DFT results

compound  space group  functional  remark  excess enthalpy over a mechanical mixture of Pm3̄m WO₃ and Pm3̄m WS₃ [meV per atom]
WS₂O  #123  r2SCAN meta-GGA  doubtful: the cell and its end members may not have kept one structure  -4.415
W₂S₃O₃  #69  revTPSS  doubtful: it includes the strain energy of another functional's geometry  64.91